HSE06 on r²SCAN geometries run on GaAs (gallium(III) arsenide) (F-43m), As vacancy at the As-type core of the Frank partial of vacancy character, Burgers vector 1/3⟨111⟩, line along ⟨110⟩, fault plane (111), lowest core structure found, one defect per 16.0 Å of line (remark: the same calculation in r2SCAN missed its lab check in Si; includes the potential of a charged line, which depends on the cell; may include the metastable core's own relaxation) finished: binding energy to the dislocation (positive = attractive) at a Fermi level 0.26 eV above the VBM = 2.92 eV, binding energy to the dislocation (positive = attractive) at a Fermi level 1.22 eV above the VBM = 2.65 eV
r²SCAN run on SiC (carborundum) (F-43m), interstitial C at the C core of the 90° Shockley partial, Burgers vector 1/6⟨112⟩, line along ⟨110⟩, glide plane (111), core structure: glide set, with the double-period reconstruction, one defect per 12.3 Å of line (remark: this method missed its lab check in Si) finished: binding energy to the dislocation (positive = attractive) at a Fermi level 0.52 eV above the VBM = 4.63 eV, binding energy to the dislocation (positive = attractive) at a Fermi level 1.72 eV above the VBM = 5.67 eV
r²SCAN run on InP (F-43m), interstitial Cu at the In core of the Lomer edge dislocation, Burgers vector 1/2⟨110⟩, line along ⟨110⟩, glide plane (001), core structure: 5/7 ring, one defect per 16.7 Å of line (remark: this method missed its lab check in Si; includes the potential of a charged line, which depends on the cell; the crystal between the cell's cores is strongly sheared) finished: binding energy to the dislocation (positive = attractive) at a Fermi level 0.37 eV above the VBM = 0.62 eV, binding energy to the dislocation (positive = attractive) at a Fermi level 0.61 eV above the VBM = 0.62 eV
PBEsol run on Nb (niobium metal) (Im-3m), Nb-site Ag impurity at the mixed dislocation (b = 1/2⟨111⟩, character angle 71°), Burgers vector 1/2⟨111⟩, line along ⟨111⟩, glide plane (110), one defect per 8.5 Å of line (remark: the same calculation in r2SCAN missed its lab check in other metals; only the best place tried, as it's hardly bound or is repelled) finished: Eb to the dislocation, positive if attractive = 0.01 eV
HSE06 on r²SCAN geometries run on Ge (germanium) (Fd-3m), interstitial Ag at the perfect screw dislocation, Burgers vector 1/2⟨110⟩, line along ⟨110⟩, core structure: glide set, reconstructed with a double period, one defect per 16.1 Å of line (remark: the same calculation in r2SCAN missed its lab check in Si; the clean core has a lower form, which was corrected for; an electronic state is unsure) finished: binding energy to the dislocation (positive = attractive) at a Fermi level 0.17 eV above the VBM = 1.27 eV, binding energy to the dislocation (positive = attractive) at a Fermi level 0.42 eV above the VBM = 1.27 eV
HSE06 on r²SCAN geometries run on Si (elemental silicon) (Fd-3m), Ru_i at the undissociated 60° dislocation core, Burgers vector 1/2⟨110⟩, line along ⟨110⟩, glide plane (111), core structure: glide set, with a 5/7 ring and its core atoms paired along the line, one defect per 15.4 Å of line (remark: the same calculation in r2SCAN missed its lab check) finished: binding energy to the dislocation (positive = attractive) at a Fermi level 0.23 eV above the VBM = 0.98 eV, binding energy to the dislocation (positive = attractive) at a Fermi level 0.73 eV above the VBM = 0.98 eV
dielectric-dependent r²SCAN hybrid on r²SCAN geometries run on GaP (F-43m), O on P's site at the Ga core of the Lomer edge dislocation, Burgers vector 1/2⟨110⟩, line along ⟨110⟩, glide plane (001), core structure: 5/7 ring, one defect per 15.4 Å of line (remark: the same calculation in r2SCAN missed its lab check in Si; includes the potential of a charged line, which depends on the cell; the crystal between the cell's cores is strongly sheared) finished: segregation energy to the dislocation for charge state +1, sign chosen so that positive means attraction = 1.94 eV
HSE06 on r²SCAN geometries run on AlAs (aluminium arsenide) (F-43m), O substituting for As at the Al core of a 90° Shockley partial, Burgers vector 1/6⟨112⟩, line along ⟨110⟩, glide plane (111), core structure: glide set, with the double-period reconstruction, one defect per 16.1 Å of line (remark: the same calculation in r2SCAN missed its lab check in Si; includes the potential of a charged line, which depends on the cell) finished: binding energy to the dislocation (positive = attractive) at a Fermi level 0.94 eV above the VBM = 1.49 eV, binding energy to the dislocation (positive = attractive) at a Fermi level 1.68 eV above the VBM = 1.00 eV
r²SCAN run on BN (boron nitride) (F-43m), carbon on the boron site at the undissociated screw dislocation, Burgers vector 1/2⟨110⟩, line along ⟨110⟩, lowest core structure found, one defect per 10.2 Å of line (remark: this method missed its lab check in Si) finished: binding energy to the dislocation (positive = attractive) at a Fermi level 1.66 eV above the VBM = 0.90 eV, binding energy to the dislocation (positive = attractive) at a Fermi level 3.68 eV above the VBM = 3.82 eV
HSE06 on r²SCAN geometries run on ZnO (P63mc), Zn vacancy at the threading mixed (a+c) dislocation, Burgers vector 1/3⟨11-23⟩, line along [0001], glide plane (1-100), lowest core structure found, one defect per 10.4 Å of line (remark: the same calculation in r2SCAN missed its lab check in Si; may not be converged with the cell's size) finished: binding energy to the dislocation (positive = attractive) for a mid-gap Fermi level, charge state 0 at the core and -2 in the bulk = 3.03 eV, segregation energy to the dislocation for charge state 0, sign chosen so that positive means attraction = 3.99 eV, segregation energy to the dislocation for charge state -1, sign chosen so that positive means attraction = 2.79 eV, segregation energy to the dislocation for charge state -2, sign chosen so that positive means attraction = 2.10 eV
HSE06 on r²SCAN geometries run on ZnTe (zinc telluride) (F-43m), cadmium on the zinc site at the undissociated screw dislocation, Burgers vector 1/2⟨110⟩, line along ⟨110⟩, lowest core structure found, one defect per 17.3 Å of line (remark: the same calculation in r2SCAN missed its lab check in Si) finished: binding energy to the dislocation (positive = attractive) at a Fermi level 0.13 eV above the VBM = 0.44 eV, binding energy to the dislocation (positive = attractive) at a Fermi level 1.84 eV above the VBM = 0.20 eV
r²SCAN run on C (carbon) (Fd-3m), Ge_C at the extrinsic Frank partial, Burgers vector 1/3⟨111⟩, line along ⟨110⟩, fault plane (111), core structure: 5/7 ring, with every atom fourfold, one defect per 10.1 Å of line (remark: this method missed its lab check in Si) finished: binding energy to the dislocation (positive = attractive) at a Fermi level 0.14 eV above the VBM = 3.98 eV, binding energy to the dislocation (positive = attractive) at a Fermi level 3.3 eV above the VBM = 4.16 eV
HSE06 on r²SCAN geometries run on CdTe (cadmium(II) telluride) (F-43m), interstitial copper at the 30° Shockley partial with an cadmium core, Burgers vector 1/6⟨112⟩, line along ⟨110⟩, glide plane (111), core structure: glide set, unreconstructed, one defect per 18.5 Å of line (remark: the same calculation in r2SCAN missed its lab check in Si; includes the potential of a charged line, which depends on the cell) finished: binding energy to the dislocation (positive = attractive) at a Fermi level 0.38 eV above the VBM = 0.07 eV, binding energy to the dislocation (positive = attractive) at a Fermi level 1.46 eV above the VBM = 0.60 eV
HSE06 on r²SCAN geometries run on AlN (aluminium nitride) (P6_3mc), hydrogen on the nitrogen sublattice at a threading screw dislocation with b = [0001], Burgers vector [0001], line along [0001], lowest core structure found, one defect per 10.0 Å of line (remark: the same calculation in r2SCAN missed its lab check in Si) finished: binding energy to the dislocation (positive = attractive) for a mid-gap Fermi level, charge state 0 at the core and +2 in the bulk = 4.45 eV, segregation energy to the dislocation for charge state +2, sign chosen so that positive means attraction = 3.60 eV, segregation energy to the dislocation for charge state 0, sign chosen so that positive means attraction = 5.16 eV, segregation energy to the dislocation for charge state -1, sign chosen so that positive means attraction = 6.05 eV
r²SCAN on PBEsol geometries run on Rh (Fm-3m), Pt on Rh's site at the 1/2⟨110⟩ edge dislocation, Burgers vector 1/2⟨110⟩, line along ⟨112⟩, glide plane (111), one defect per 9.3 Å of line (remark: this method missed its lab check in other metals) finished: Eb to the dislocation, positive if attractive = 0.13 eV
r²SCAN run on AlSb (aluminium antimonide) (F-43m), Ge substituting for Al at the Sb core of a 30° Shockley partial, Burgers vector 1/6⟨112⟩, line along ⟨110⟩, glide plane (111), core structure: glide set, with its core atoms paired along the line, one defect per 17.5 Å of line (remark: this method missed its lab check in Si; the core shifts or is rebuilt, so it depends on the defects' spacing; includes the potential of a charged line, which depends on the cell) finished: binding energy to the dislocation (positive = attractive) for a mid-gap Fermi level, charge state -1 at the core and +1 in the bulk = 0.41 eV, segregation energy to the dislocation for charge state +1, sign chosen so that positive means attraction = 0.02 eV, segregation energy to the dislocation for charge state -1, sign chosen so that positive means attraction = 1.13 eV
PBEsol run on Mo (Im-3m), Re on Mo's site at the 1/2⟨111⟩ 71° mixed dislocation, Burgers vector 1/2⟨111⟩, line along ⟨111⟩, glide plane (110), one defect per 8.1 Å of line (remark: the same calculation in r2SCAN missed its lab check in other metals) finished: Eb to the dislocation, positive if attractive = 0.24 eV
r²SCAN run on GaN (gallium(III) nitride) (P6_3mc), Be_Ga at an (a+c)-type threading mixed dislocation, Burgers vector 1/3⟨11-23⟩, line along [0001], glide plane (1-100), lowest core structure found, one defect per 10.4 Å of line (remark: this method missed its lab check in Si; may not be converged with the cell's size) finished: segregation energy to the dislocation for charge state -1, sign chosen so that positive means attraction = 1.58 eV
PBEsol run on Al (aluminium) (Fm-3m), germanium replacing aluminum at the 60-degree (1/2)⟨110⟩ dislocation, Burgers vector 1/2⟨110⟩, line along ⟨110⟩, glide plane (111), one defect per 8.5 Å of line (remark: the same calculation in r2SCAN missed its lab check) finished: Eb to the dislocation, positive if attractive = 0.14 eV